Calculated properties

Crystal  System  Functional  Remark  Result
In-Ga-Zn oxide (amorphous, 5:1:3 metal atomic ratio)  O atom (bonded to 1 In and 3 Zn at 2.01 to 2.14 Å), pristine structure from quench run 2  r2SCAN with semicore states  such values missed their lab check; a learned potential made the glass  ¹⁷O QCC (C_Q) 2.55 MHz
reaction Mo(CH2CHCH2)Cp(CO)2* → Mo(CH2CHCH2)Cp(CO)* + CO* on Mo(321)  -  rev-vdW-DF2  the barrier may be far too high, as the path may not begin at the reactant's lowest pose  TS Mo···C distance (bond cleavage) 2.50 Å; transition-state imaginary-mode wavenumber with immobile slab atoms, sign dropped 199 cm^-1; net adsorbate charge at the transition state from Bader analysis -2.51 e; ZPE(TS) − ZPE(reactant state) 0.06 eV
amorphous HfO2 on an amorphous Al2O3 substrate  Hf atom (bonded to 6 O at 1.91 to 2.27 Å; 2.2 Å into the amorphous HfO2 from the interface) in a stack  HSE06 ΔSCF  atoms' shifts narrowly missed their lab check; one small model of the interface; the frozen core made Hf's shifts 21% too large in test molecules  Hf 4f core-level shift with respect to the mean binding energy in the a-HfO2 interior -0.05 eV
amorphous In-Ga oxide (In:Ga = 1:1)  O atom (bonded to 2 In and 1 Ga at 1.90 to 2.14 Å), defect-free, quenched sample 2  r²SCAN  such values missed their lab check; a learned potential made the glass  ¹⁷O QCC (C_Q) 6.07 MHz; ηQ 0.22
AlN(10-10), with one NH2 on each top Al and one H on each top N  reaction N-AlMe(OiPr)* + NH2 → N-AlMe(OCMe2)* + NH3 (hydrogen abstraction by a radical; following N-H* + AlMe2(OiPr) → N-AlMe(OiPr)* + CH4; the grafted Al is bonded to one N and one NH2 of the surface), 0.93 nm² cell  HSE06-D3(BJ)//r2SCAN+rVV10  -  calculated thin-slab band gap including surface states before the reaction 4.92 eV; energy of the slab's highest occupied state with respect to vacuum prior to reaction -5.89 eV; lowest unoccupied eigenvalue of the slab prior to the step (E_vac = 0) -0.97 eV; calculated final-state band gap Eg of the thin slab (with surface states, without any gas-phase product) 2.83 eV; top of the slab's occupied states referenced to vacuum after the step once any gaseous product has left -3.98 eV; slab LUMO energy relative to vacuum after the reaction step (any gaseous product removed) -1.15 eV
hydroxylated cubic bixbyite Y2O3(111) with 3.1 bridging OH groups per nm²  reaction OH* + aniline → NHPh* + H2O (surface group's replacement), 1.94 nm² supercell  ωB97M-V//r2SCAN+rVV10  not checked against measurements  reactant adsorption energy (negative if bound) -1.47 eV; overall reaction energy at the best site found, separated reactants to separated products 0.16 eV
clean W(110)  N atom (bonded to 2 H and N, and to W of the surface; one of 2 alike) of intact adsorbed N2H4, at a coverage of 0.88/nm²  r2SCAN+rVV10  -  bond length d(N-H) 1.02 Å; bond distance R(N–N) 1.46 Å; length of the N-W bond to the substrate 2.28 Å; Δz above the uppermost heavy atom of the adsorbate-free surface 2.2 Å
gas-phase dissociative ionization e⁻ + ZnMe(OSiH3) → ZnMe + SiH3O⁺ (rearranged) + 2 e⁻  -  ωB97M-V//ωB97X-D3(BJ)  not checked against measurements  thermochemical threshold Eth(0 K) 10.80 eV
electron-induced heterolysis TiCl3(NCO) → TiCl3⁺ + NCO⁻ in the gas phase  -  PBE0-D3(BJ)//ωB97X-D3(BJ)  not checked against measurements  thermochemical threshold Eth(0 K) 9.54 eV
wurtzite AlN with Sr on 4.17% of the cation sites and Ge on 4.17% of the cation sites  stress-free, one quasi-random Al44Sr2Ge2N48 cell  HSE  -  √(C33^D/ρ) 10.39 km/s
EI fragmentation Ir(CO)(NH3) + e⁻ → [NH3]⁺ + Ir(CO) + 2e⁻ (gas phase)  -  CCSD(T)//ωB97X-D3(BJ)  not checked against measurements  thermochemical threshold Eth(0 K) 11.92 eV
surface reaction SiF2I* → SiF2* + I* on the Si-terminated PtSi(011) surface (axes b < a < c)  -  RPBE//rev-vdW-DF2  -  energy barrier for the surface reaction from the adsorbed initial state 0.40 eV
bare TiN(100)  ordered monolayer of the alkyne C6H10 (R-C≡CH → RCC* + ½ H2, R = butyl), 4.48 molecules per nm², 2 per cell  optB88-vdW on rev-vdW-DF2 geometries  not checked against measurements; noisy by about 0.05 eV  work function of the surface without the monolayer 3.18 eV
Pca21-phase ZrO2 doped with 6.25% Al and 6.25% Y (cation-site basis) and containing 3.12% compensating O vacancies (O-site basis)  fully relaxed Zr28Al2Y2O62 supercell, one special quasi-random structure  r²SCAN  not checked against measurements; a more distorted form of the stress-free polar phase is lower  one third of the trace of the optical dielectric tensor 4.80
Sc-doped wurtzite AlN with Sc on 37.5% of cation sites  fully relaxed, one Al30Sc18N48 SQS, uniform switching through the layered hexagonal (P6_3/mmc) structure  GGA-PBEsol  not checked against measurements  energy of the switched state relative to the initial state, with the dopant sites unchanged -0.4 meV per formula unit
AlCl3 adsorbed on a free monolayer of WSe2  coverage 0.66 per nm², intact  r2SCAN+rVV10  not checked against measurements; counts from the monomer, though the vapour can be largely dimers  adsorption energy (negative if bound) -0.76 eV